DFT results

Crystal	Symmetry	System	Theory	Remark	Result
GaAl3BP5	R3m	-0.5% biaxial strain in the (10-10) plane	PET-MAD-S 1.6 (machine-learned potential)	-	strain energy per atom 0.478 meV per atom; average of the two in-plane principal stresses (tension taken as positive) -0.898 GPa
AgF2H	R-3m	+2% biaxial strain in the (0001) plane	DFT (PBEsol)	-	strain energy per atom 0.402 meV per atom; average of the two in-plane principal stresses (tension taken as positive) 0.479 GPa
ordered Ga$_{0.5}$Al$_{0.5}$P	P3m1	-1% equibiaxial strain in (0001)	PET-MAD-S 1.6 (machine-learned potential)	-	strain energy per atom 2.461 meV per atom; average of the two in-plane principal stresses (tension taken as positive) -1.963 GPa
ordered Sc$_{3}$Sn$_{0.5}$Ge$_{0.5}$S$_{2}$	C2/m	under uniaxial strain of -1% in the [010] direction	SevenNet-0 (machine-learned potential)	-	strain energy per atom 0.293 meV per atom; longitudinal stress in uniaxial tension (+) or compression (−) -0.502 GPa
ordered Hf$_{0.8}$Ti$_{0.2}$SSe	P3m1	-1% equibiaxial strain in (0001)	rVV10	-	strain energy per atom 2.160 meV per atom; average of the two in-plane principal stresses (tension taken as positive) -1.479 GPa
ordered MgSi$_{0.5}$Ge$_{0.5}$O$_{3}$	P1	under uniaxial strain of +0.75% in the [001] direction	rigid-ion Morse (force field)	doubtful: it relaxed to a cell whose proportions differ from the given one's by over 8%	strain energy per atom 0.252 meV per atom; longitudinal stress in uniaxial tension (+) or compression (−) 1.058 GPa
PtAg	R-3m	+0.5% biaxial strain in the (0001) plane	EAM (force field)	-	strain energy per atom 0.723 meV per atom; average of the two in-plane principal stresses (tension taken as positive) 1.452 GPa
In$_{2}$PdBr$_{4}$Cl$_{2}$	I4/mmm	under uniaxial strain of -0.5% in the [001] direction	r²SCAN-L	-	strain energy per atom 0.134 meV per atom; longitudinal stress in uniaxial tension (+) or compression (−) -0.090 GPa
Bi$_{2}$CaHg$_{2}$Na$_{2}$	R$\bar{3}$m	biaxially strained by +2% in the (0001) plane, cell otherwise fixed	MACE-MPA-0 (machine-learned potential)	-	strain energy per atom 4.377 meV per atom; average of the two in-plane principal stresses (tension taken as positive) 1.084 GPa
Zn$_{2}$CuP$_{2}$O$_{8}$	P$\bar{1}$	-2.4% equibiaxial strain in (100)	MACE-MPA-0 (machine-learned potential)	-	strain energy per atom 5.442 meV per atom; average of the two in-plane principal stresses (tension taken as positive) -3.252 GPa
Au$_{2}$Pd$_{6}$Re	C2/m	+0.5% equibiaxial strain in (010)	PET-OMat-S (machine-learned potential)	-	strain energy per atom 0.408 meV per atom; average of the two in-plane principal stresses (tension taken as positive) 0.838 GPa
ordered Hg$_{0.375}$Zn$_{0.625}$S$_{0.75}$Te$_{0.25}$	P3m1	under uniaxial strain of +1% in the [0001] direction	DFT (r2SCAN)	-	strain energy per atom 0.703 meV per atom; longitudinal stress in uniaxial tension (+) or compression (−) 0.920 GPa
CuAu	Pm$\bar{3}$m	+2.4% equibiaxial strain in (001)	EAM (force field)	-	strain energy per atom -1.700 meV per atom; average of the two in-plane principal stresses (tension taken as positive) -1.289 GPa
L1₁-ordered CuPt	-	biaxially strained by +1.6% in the (10$\bar{1}$0) plane, cell otherwise fixed	DFT (r2SCAN)	doubtful	strain energy per atom 9.825 meV per atom
Al$_{3}$AgMn$_{2}$	P4/mmm	under uniaxial strain of -4.5% in the [001] direction	DFT (PBEsol)	-	strain energy per atom 4.070 meV per atom; longitudinal stress in uniaxial tension (+) or compression (−) -1.795 GPa
NbBaS$_{3}$	Pm$\bar{3}$m	biaxially strained by +1.5% in the (001) plane, cell otherwise fixed	PET-MAD-S 1.6 (machine-learned potential)	-	strain energy per atom 5.830 meV per atom; average of the two in-plane principal stresses (tension taken as positive) 2.570 GPa
Ti	R$\bar{3}$m	under uniaxial strain of -1.6% in the [1$\bar{1}$00] direction	PET-OMAD-S (machine-learned potential)	-	strain energy per atom 0.589 meV per atom; longitudinal stress in uniaxial tension (+) or compression (−) -0.454 GPa
In$_{2}$LaNaI$_{6}$	R3	-4.5% uniaxial deformation along [0001], cell otherwise fixed	PET-OMat-S (machine-learned potential)	-	strain energy per atom 4.072 meV per atom; longitudinal stress in uniaxial tension (+) or compression (−) -0.633 GPa
MnCo	P3m1	+2.4% equibiaxial strain in (10$\bar{1}$0)	MEAM (force field)	-	strain energy per atom 10.10 meV per atom; average of the two in-plane principal stresses (tension taken as positive) 5.599 GPa
Sn2TiO4	P42/mbc	-3% uniaxial strain along [110]	PET-OMAD-S (machine-learned potential)	-	strain energy per atom 4.276 meV per atom; longitudinal stress in uniaxial tension (+) or compression (−) -3.052 GPa
FeMg$_{2}$H$_{6}$	Fm$\bar{3}$m	+2.25% shear, axes [110] and [001]	DFT (PBEsol)	-	strain energy per atom 0.717 meV per atom; τ 1.444 GPa
Sn$_{2}$NaAs$_{2}$	R$\bar{3}$m	under uniaxial strain of +0.75% in the [1$\bar{1}$00] direction	PET-MAD-S 1.6 (machine-learned potential)	-	strain energy per atom 0.194 meV per atom; longitudinal stress in uniaxial tension (+) or compression (−) 0.334 GPa
monoclinic BaBiO3	C2/m	+1.5% biaxial strain in the (001) plane	DFT (r2SCAN)	-	strain energy per atom 3.860 meV per atom; average of the two in-plane principal stresses (tension taken as positive) 2.662 GPa
Mg3Cd2ZnTe6	P-4m2	+0.5% uniaxial strain along [001]	DFT (PBEsol)	-	strain energy per atom 0.051 meV per atom; longitudinal stress in uniaxial tension (+) or compression (−) 0.125 GPa
Ga4Al3SbAs6	R3m	+0.75% shear strain between [11-20] and [0001]	DFT (r2SCAN)	-	strain energy per atom 0.157 meV per atom; τ 0.285 GPa
Ti$_{6}$C$_{3}$N$_{2}$	C2/m	-3% equibiaxial strain in (010)	SevenNet-l3i5 (machine-learned potential)	-	strain energy per atom 28.53 meV per atom; average of the two in-plane principal stresses (tension taken as positive) -14.43 GPa
stannite ZnCu$_{2}$GeS$_{4}$	I$\bar{4}$2m	under uniaxial strain of +2% in the [001] direction	PET-OMat-S (machine-learned potential)	-	strain energy per atom 1.445 meV per atom; longitudinal stress in uniaxial tension (+) or compression (−) 1.240 GPa
Nb$_{2}$O$_{5}$	Pmma	+2% equibiaxial strain in (001)	MACE-MPA-0 (machine-learned potential)	-	strain energy per atom 11.91 meV per atom; average of the two in-plane principal stresses (tension taken as positive) 7.055 GPa
Co$_{2}$Y$_{2}$Mg$_{3}$	Cmmm	+1.2% shear, axes [100] and [010]	PET-OMat-S (machine-learned potential)	-	strain energy per atom 0.316 meV per atom; τ 0.388 GPa
SnMg$_{2}$O$_{4}$	C2/m	under uniaxial strain of -0.75% in the [100] direction	DFT (PBEsol)	-	strain energy per atom 0.382 meV per atom; longitudinal stress in uniaxial tension (+) or compression (−) -1.216 GPa
A15 PtCr$_{3}$	-	+1.5% equibiaxial strain in (111)	PET-OMat-S (machine-learned potential)	-	strain energy per atom 1.333 meV per atom; average of the two in-plane principal stresses (tension taken as positive) 1.063 GPa
Ca$_{2}$NCl	R$\bar{3}$m	+3% shear, axes [1$\bar{1}$00] and [11$\bar{2}$0]	PET-OMat-S (machine-learned potential)	-	strain energy per atom 2.449 meV per atom; τ 1.343 GPa